MgPd2Zn (space group I4/mmm), neutral Mg vacancy, 32-atom cell, from the pure elements; r2SCAN+SOC (remark: doubtful: it includes the strain energy of another functional's geometry); defect formation enthalpy ΔH_f 2.09 eV
Mo₄S₂Se₃Te₃ (space group P1), neutral Mo vacancy (next to 2 S, 1 Se and 3 Te), pure-element reservoirs, 24-atom supercell; r2SCAN+rVV10; defect formation enthalpy ΔH_f 4.07 eV
D019 Co3Pt (space group P63/mmc), neutral B interstitial, 24-atom cell, from the pure elements; PET-OMat-S (machine-learned potential); defect formation enthalpy ΔH_f 0.80 eV
Ga₄PAs₂Sb (space group Pm), neutral Sb vacancy, pure-element reservoirs, 32-atom supercell; MACE-MPA-0 (machine-learned potential); defect formation enthalpy ΔH_f 1.80 eV
Ca2IrPt3Al4 (space group P-4m2), neutral Al interstitial, 30-atom cell, from the pure elements; DFT (PBEsol); defect formation enthalpy ΔH_f 1.94 eV
Si7Ge4Sn3 (space group Cm), neutral Si vacancy (site 3 of 7), 42-atom cell, from the pure elements; PET-OMAD-S (machine-learned potential); defect formation enthalpy ΔH_f 1.14 eV
Ti3WAl2 (space group P4/mmm), neutral W vacancy, 24-atom cell, from the pure elements; HSE06 hybrid DFT (remark: doubtful: it includes the strain energy of another functional's geometry); defect formation enthalpy ΔH_f 2.71 eV
La₈PtAs₃Te₄ (space group R3̄m), neutral Te vacancy (site 2 of 2), pure-element reservoirs, 32-atom supercell; TM (remark: doubtful: it includes the strain energy of another functional's geometry); defect formation enthalpy ΔH_f 4.16 eV
V₂ReMoS₈ (space group Pmm2), neutral H interstitial, pure-element reservoirs, 24-atom supercell; HSE06 hybrid DFT (remark: doubtful: it includes the strain energy of another functional's geometry); defect formation enthalpy ΔH_f -0.10 eV
CuNiIrS4 (space group Imma), neutral Ni-on-Ir antisite, 28-atom cell, from the pure elements; HSE06 hybrid DFT (remark: doubtful: it includes the strain energy of another functional's geometry); defect formation enthalpy ΔH_f 0.67 eV
PtSe (space group P4₂/m), neutral antisite Se on the Pt sublattice (site 1 of 3), in the selenium-rich limit, using a cell of 32 atoms; DFT-LDA (remark: doubtful: it includes the strain energy of another functional's geometry); defect formation enthalpy ΔH_f 0.24 eV
In₇Sn₂ (space group P3̄1m), neutral In vacancy (next to 6 In and 6 Sn), in the indium-rich limit, using a cell of 27 atoms; PET-OMAD-S (machine-learned potential); defect formation enthalpy ΔH_f 0.43 eV